DFT results

compound  space group  system  functional  result
rhombohedral Mn₂Ni₄GaGe  No. 166  transition: Curie  PBE force theorem, Monte Carlo  Curie temperature TC from force-theorem exchange parameters 492 K
hexagonal ZrTcSi  No. 189  -  DFT-r2SCAN  net magnetic moment μ 0.00 μB per atom
orthorhombic Ca₂SiS₄  No. 40  -  DFT-r2SCAN  V/N 22.7 Å3/atom
trigonal CaCu₂S₂  No. 164  -  DFT-HSE06  ΔHf -1.12 eV/atom
monoclinic ordered Ba₀.₅Sr₀.₅ThO₃  No. 11  compare: mixture  PBEsol against the same mixture  energy above the competing phase assemblage at the GGA-PBEsol level 62 meV atom⁻¹
cubic CsYbBr₃  No. 221  -  DFT-r2SCAN  calculated energy gap 0.91 eV
MnO  Cccm  -  r2SCAN+U  net magnetic moment μ 0.00 μB per atom
monoclinic CuAu₃S₂  No. 15  -  DD-r2SCANH with spin-orbit coupling  calculated energy gap 2.25 eV